crystal; case; theory; remark; result
sapphire (aluminium oxide); Si_Al-Hf_Al, charge +1, spin 1/2, about C3 symmetry, nucleus: Al with 6 O at 1.83 to 2.05 Å, 3.37 Å from the atom with the most spin, mean of 3 alike; HSE06; this charge is never the stable one; "²⁷Al CQ 3.88 MHz; asymmetry parameter of the electric-field-gradient (EFG) tensor 0.08; net unpaired spin inside the atomic Voronoi polyhedron 0.002 electrons; p-projected spin magnetization within the atom's PAW sphere 0.001 electrons"
2H-aluminum nitride; Ti_Al-Li_Al, charge +1, spin 1, about C1 symmetry, nucleus: Al with 4 N at 1.87 to 1.89 Å, 4.61 Å from the atom with the most spin; DD-PBE0 on HSE06 geometries; the ground state is unsure; "²⁷Al CQ -3.82 MHz; net unpaired spin inside the atomic Voronoi polyhedron -0.001 electrons"